Q: What does DFT-r2SCAN give for Hf₂(CN₂)N₂ (space group P3̄m1)?
A: The high-frequency dielectric constant is 5.95, the min. optical phonon freq. (Γ point) is 116 cm^-1 and the highest zone-centre vibrational frequency including the LO shift is 2238 cm^-1.

Task: estimate the DFT-HSE06 result for SbOF (antimony(III) oxyfluoride) (space group P2₁2₁2₁).
Answer: calculated minimum direct band gap 4.85 eV

Task: estimate the DFT-r2SCAN result for Sr2AlNbO6 (space group Fm-3m).
Answer: energy liberated by reaction with solid H2O 0.03 eV per molecule and first-step mass uptake from ice 48.4 %

In experiments on Sr2IrO4 (I41/acd), the band gap is 0.62 eV (charge gap, approximate).
Q: What does DFT-HSE06 give for Sr₂IrO₄ (distrontium iridium tetroxide) (space group P6̄2m)?
A: The calculated band-gap energy is 1.6 eV.

Q: What does DFT-HSE06 give for InTaOF4 (space group P4/mmm)?
A: The calculated minimum direct band gap is 4.88 eV, the calculated band gap with SOC is 4.24 eV, the density is 4.83 g cm⁻³ and the E_compound − E_competing phases is 11 meV atom⁻¹.

Task: estimate the Boltzmann equation in r²SCAN result for TiTaRu₄AlSi (space group P4/mmm) (temperature: 300) (remark: without scattering by electrons).
Answer: avg. lattice thermal conductivity (LTC) at 300 K with the r2SCAN meta-GGA 18.9 W/m-K, smallest principal value of the lattice thermal conductivity tensor at 300 K from the Boltzmann transport equation with r²SCAN 16.83 W/m-K and lattice thermal conductivity anisotropy ratio κ_max/κ_min at 300 K (BTE, r2SCAN) 1.18

Task: estimate the DFT-r2SCAN result for BaNi₃Ge₂ (barium nickel germanide) (space group P6₃/mmc).
Answer: density 7.16 g cm⁻³, E_compound − E_competing phases 22 meV atom⁻¹, atomization energy per atom 4.37 eV/atom and N(E_F) 0.54 per eV per atom

Task: estimate the r²SCAN+rVV10 with independent particles and HSE06's gap result for InAlTe2I2 (space group Pc).
Answer: polarization anisotropy of the absorption onset 0.62 eV, independent-particle electronic dielectric constant 5.93, theoretical maximum solar cell efficiency for a film 500 nm thick 15.3 % and absorption coefficient at 589 nm 0.00 per μm